Computed values

Within PET-OMat-S (machine-learned potential), the (11-20) surface of CaSiGe [R3m] (9.7 Å film) is found to have a γ_surf of 0.86 J/m².
Within r²SCAN, the (11-20) surface of GaAlSb2 [R3m] (8.8 Å film) (remark: doubtful: it includes the strain energy of another functional's geometry) is found to have a γ_surf of 0.60 J/m².
a (0 1 0)-oriented orthorhombic PtGe surface (9.2 Å film) was studied in revPBE (remark: doubtful: it includes the strain energy of another functional's geometry), where its γ_surf equals 1.08 J/m².
Within GGA-PBE, the (100) surface of B19 MoIr [Pmma] (13.4 Å film) is found to have a γ_surf of 2.49 J/m².
Within GGA-PBE, a (1 1 0)-oriented W surface (8.9 Å film) (remark: doubtful: it includes the strain energy of another functional's geometry) is found to have a γ_surf of 3.34 J/m². When W (Im-3m) is measured, the mean surface energy is 2.9 J/m².
Within GGA-PBEsol, a (1 0 0)-oriented PdCo surface [#59] (5.3 Å film) is found to have a γ_surf of 2.13 J/m².
a (1 1 0)-oriented ordered In0.5Ga0.5P surface [#31] (3.6 Å film) was studied in GGA-PBEsol, where its γ_surf equals 0.78 J/m².
The (110) surface of Ta2W2Mo [I4mm] (4.6 Å film) was studied in PET-MAD-S 1.6 (machine-learned potential), where its γ_surf equals 3.07 J/m².
Within TPSS, a (0 0 1)-oriented β-TaNO surface (10.3 Å film) (remark: doubtful: it includes the strain energy of another functional's geometry) is found to have a γ_surf of 1.74 J/m².
Within r²SCAN, a (1 1 0)-oriented ordered Sc0.5Al0.5N surface [#123] (10.7 Å film) is found to have a γ_surf of 1.11 J/m².
Within RPBE, a (11-20)-oriented 4H-ZnS surface (9.6 Å film) (remark: doubtful: it includes the strain energy of another functional's geometry) is found to have a γ_surf of 0.37 J/m².
a (1 0 0)-oriented Ni4ReMo surface [#12] (3.8 Å film) was studied in PET-OMat-S (machine-learned potential), where its γ_surf equals 2.47 J/m².
a (0001)-oriented ilmenite-type TiNiO3 surface (9.2 Å film) was studied in rigid-ion Morse (force field), where its γ_surf equals 1.72 J/m².
a (1 1 0)-oriented Cu surface (5.0 Å film) was studied in GGA-PBE, where its γ_surf equals 2.00 J/m². In experiments on Cu (Fm-3m), the mean surface energy is 1.72 J/m² (at melting point).
Within GGA-PBE, a (1 0 0)-oriented CuCo surface [#12] (16.5 Å film) is found to have a γ_surf of 1.53 J/m².
a (11-20)-oriented ordered PbS0.5Se0.5 surface [#166] (6.5 Å film) was studied in MS2 (remark: doubtful: it includes the strain energy of another functional's geometry), where its γ_surf equals 0.63 J/m².
a (11-20)-oriented RuMo surface [#187] (5.5 Å film) was studied in GGA-PBEsol, where its γ_surf equals 3.03 J/m².
Within SevenNet-l3i5 (machine-learned potential), a (0 0 1)-oriented NbYO4 surface [#4] (15.8 Å film) is found to have a γ_surf of 1.59 J/m².
Within MACE-MPA-0 (machine-learned potential), the (11-20) surface of TaSi3C2Ge2 [P3m1] (8.4 Å film) is found to have a γ_surf of 0.89 J/m².
Within PET-OMat-S (machine-learned potential), a (0 0 1)-oriented B1 PbS surface (12.0 Å film) is found to have a γ_surf of 0.13 J/m².
Within rSCAN, the (100) surface of BaHCl [P4/nmm] (4.4 Å film) (remark: doubtful: it includes the strain energy of another functional's geometry) is found to have a γ_surf of 0.41 J/m².
Within GGA-PBEsol, a (11-20)-oriented Ti2ZrC surface [#194] (7.6 Å film) is found to have a γ_surf of 2.50 J/m².
The (001) surface of FeB-type YNi [Pnma] (10.8 Å film) was studied in r²SCAN (remark: doubtful: it includes the strain energy of another functional's geometry), where its γ_surf equals 1.37 J/m².
Within GGA-PBEsol, a (11-20)-oriented InBP2 surface [#160] (7.4 Å film) (remark: doubtful: it includes the strain energy of another functional's geometry) is found to have a γ_surf of 0.29 J/m².